Simulation summary

gas-phase reaction [AlH2(NEt2)]2 → 2 AlH2(NEt2); a collision-limit estimate on ωB97M(2)//PBE0-D3(BJ) (remark: not checked against measurements); log10 of an upper bound on the high-pressure rate constant in s⁻¹ (200 °C) -4.9; log10 of an upper bound on the high-pressure rate constant in s⁻¹ (300 °C) -0.4; log10 of an upper bound on the high-pressure rate constant in s⁻¹ (400 °C) 2.6
complex of TaBr4 with SiBrCl3 produced in the gas-phase abstraction reaction between TaBr5 and SiCl3, total electron spin 1/2; ωB97X-D3(BJ); entropy at 298 K and 1 bar relative to the separated reactants -170.8 J/(mol K); Ta-Cl distance (additional bond between the two reactants) 2.84 Å; Ta-Cl Mayer bond order (additional bond between the two reactants) 0.24; total Hirshfeld charge on the first reactant's atoms -0.26 e; net spin population on the first reactant's atoms 0.96
Cd1 Te1 (F-43m), As_Te at the (111) CTB, ortho-twin, in the -1 charge state; PBEsol on r2SCAN geometries (remark: not checked against measurements); segregation energy (on the site nearest the fault plane, negative if bound, from the side of the polar fault on which the guest's energy is lower) 0.017 eV; segregation energy (on the lowest site near the fault, negative if bound, from the side of the polar fault on which the guest's energy is lower) 0.009 eV
Al-site Co at the [1-10] symmetric tilt Σ3 (111) grain boundary in CsCl-type NiAl, area per solute atom of 0.57 nm²; DFT-r2SCAN (remark: not checked against measurements); segregation energy from a substitutional site in bulk NiAl (negative if bound) (most stable site) -0.07 eV